DFT results

With PBE, we obtain for HfO2 in P42/nmc (-0.75% biaxial strain in the (001) plane) a unit-cell edge length a of 3.562 Å, a cell parameter along the c axis of 5.246 Å, a theoretical density of 10.51 g/cc, a mean distance to the closest neighbouring atom of 2.056 Å, a smallest first-neighbour distance of oxygen of 2.056 Å and a maximum first-shell bond length around oxygen of 2.056 Å. Experiment gives unstrained HfO2 (phase not stated) a density of 10.108 g/cm³ (X-ray diffraction). Calculations on trigonal InGaSb$_2$ in P3m1, trigonal (-2.4% uniaxial strain parallel to [11-20]) with PBEsol yield a unit-cell edge length a of 4.446 Å, a cell parameter along the c axis of 7.364 Å, a theoretical density of 5.734 g/cc, a mean distance to the closest neighbouring atom of 2.683 Å, a smallest first-neighbour distance of gallium of 2.652 Å and a maximum first-shell bond length around gallium of 2.698 Å. With PBE, we obtain for orthorhombic CoCu in Cmmm, orthorhombic a unit-cell edge length a of 2.615 Å, a unit-cell parameter b of 4.149 Å, a cell parameter along the c axis of 4.286 Å, a theoretical density of 8.748 g/cc and a mean distance to the closest neighbouring atom of 2.452 Å. Calculations on tetragonal Cu$_2$AlGaS$_4$ in I-4, tetragonal (under biaxial strain of -3% in the (001) plane) with PBE yield a unit-cell edge length a of 5.193 Å, a cell parameter along the c axis of 10.96 Å, a theoretical density of 3.956 g/cc, a mean distance to the closest neighbouring atom of 2.282 Å, a smallest first-neighbour distance of gallium of 2.306 Å and a maximum first-shell bond length around gallium of 2.306 Å. Calculations on orthorhombic AsSI in Pnma, orthorhombic (under biaxial strain of +1% in the (001) plane) with r2SCAN+D3(BJ) yield a unit-cell edge length a of 8.592 Å, a unit-cell parameter b of 3.897 Å, a cell parameter along the c axis of 9.967 Å, a theoretical density of 4.654 g/cc, a mean distance to the closest neighbouring atom of 2.483 Å and a smallest first-neighbour distance of arsenic of 2.260 Å. Calculations on orthorhombic EuCuAl$_4$ in Cmcm, orthorhombic with PBE+U yield a unit-cell edge length a of 4.191 Å, a unit-cell parameter b of 15.82 Å and a cell parameter along the c axis of 6.795 Å. With PBE, we obtain for trigonal SiC in P3m1, trigonal (under biaxial strain of +1.5% in the (0001) plane) a unit-cell edge length a of 3.141 Å, a cell parameter along the c axis of 12.62 Å, a theoretical density of 3.087 g/cc, a mean distance to the closest neighbouring atom of 1.903 Å, a smallest first-neighbour distance of silicon of 1.901 Å and a maximum first-shell bond length around silicon of 1.918 Å. Measurements on unstrained SiC (phase not stated) find a density of 3200 kg/m³ (filament). With PBE, we obtain for Pb4SSeTe2 in Pmm2 (+0.8% biaxial strain in the (001) plane) a unit-cell edge length a of 4.497 Å, a unit-cell parameter b of 6.449 Å, a cell parameter along the c axis of 8.931 Å, a theoretical density of 7.662 g/cc, a mean distance to the closest neighbouring atom of 3.095 Å and a smallest first-neighbour distance of sulfur of 2.973 Å. With PBE, we obtain for cubic Li$_{16}$Hf$_6$Fe$_7$ in Fm-3m, cubic a unit-cell edge length a of 12.10 Å. With PBE, we obtain for rutile SnO$_2$ in P4$_2$/mnm, tetragonal a unit-cell edge length a of 4.829 Å, a cell parameter along the c axis of 3.239 Å, a theoretical density of 6.628 g/cc, a mean distance to the closest neighbouring atom of 2.090 Å, a smallest first-neighbour distance of tin of 2.090 Å and a maximum first-shell bond length around tin of 2.094 Å. Experimentally, it has a = 4.735 Å (rutile) and a density of 7 g/cm³ (288 to 298 K). With PBEsol, we obtain for hexagonal TaInS$_2$ in P-6m2, hexagonal (+0.5% uniaxial strain parallel to [1-100]) a unit-cell edge length a of 3.285 Å, a cell parameter along the c axis of 8.700 Å, a theoretical density of 7.372 g/cc, a mean distance to the closest neighbouring atom of 2.537 Å, a smallest first-neighbour distance of indium of 2.791 Å and a maximum first-shell bond length around indium of 2.791 Å. With PBEsol, we obtain for orthorhombic Sc$_2$HfO$_5$ in Cmc2$_1$, orthorhombic (-2.4% uniaxial strain parallel to [100]) a unit-cell edge length a of 3.837 Å, a unit-cell parameter b of 10.46 Å, a cell parameter along the c axis of 10.47 Å, a theoretical density of 5.512 g/cc, a mean distance to the closest neighbouring atom of 2.020 Å and a smallest first-neighbour distance of oxygen of 1.984 Å. Calculations on monoclinic Li$_2$MnFeO$_4$ in P2, monoclinic with PBEsol yield a unit-cell edge length a of 2.862 Å, a unit-cell parameter b of 5.902 Å, a theoretical density of 4.522 g/cc, a mean distance to the closest neighbouring atom of 1.970 Å, an angle between the a and c axes of the conventional cell of 90.45 degrees and a smallest first-neighbour distance of iron of 1.906 Å. Calculations on an atomically thin sheet of TaTeSe with r2SCAN yield a unit-cell edge length a of 3.584 Å, a unit-cell parameter b of 6.194 Å, a mean distance to the closest neighbouring atom of 2.665 Å, a thickness d from the bottommost to the topmost atom of 3.811 Å, a smallest first-neighbour distance of tantalum of 2.592 Å and a maximum first-shell bond length around tantalum of 2.814 Å. Calculations on Sr2HfNbO6 in P4/mmm (+2.25% uniaxial strain along [110]) with LDA yield a unit-cell edge length a of 5.747 Å, a cell parameter along the c axis of 4.010 Å, a theoretical density of 6.806 g/cc, a mean distance to the closest neighbouring atom of 2.170 Å, a smallest first-neighbour distance of strontium of 2.835 Å and a maximum first-shell bond length around strontium of 2.874 Å. Calculations on an atomically thin sheet of WMoS$_4$ (uniaxial ΔL/L$_0$ = -0.75% along the in-plane direction orthogonal to a shortest lattice vector) with PBE yield a unit-cell edge length a of 3.195 Å, a unit-cell parameter b of 5.486 Å, a mean distance to the closest neighbouring atom of 2.412 Å, a thickness d from the bottommost to the topmost atom of 3.139 Å, a smallest first-neighbour distance of sulfur of 2.407 Å and a maximum first-shell bond length around sulfur of 2.420 Å.